DFT results

SevenNet-l3i5 (machine-learned potential) predicts that S substituting for N in Ti4C3N [Pm-3m] (1 in 4) has a substitution energy of 0.66 eV. DFT-PBEsol gives the (10-10) surface of L11 NiCu [R-3m] (3.6 Å film) a mean distance to the nearest neighbour of 2.383 Å, a distance between the film's outermost nuclei of 2.518 Å and a shortest distance between two atoms of 2.317 Å.